Calculated properties

With HSE06, as a correction to r2SCAN+rVV10, we obtain for the (31$\bar{1}$) surface of ORbTl [C2/m] an ionisation potential at the HSE06 level of 3.57 eV and an E$_{vac}$ − E$_{C}$ (HSE06) of 1.58 eV.

With r²SCAN, we obtain for the (001) surface of Hf3TiC4 [P4/mmm] a molecular H$_{2}$O adsorption energy (DFT, r2SCAN) of -0.69 eV.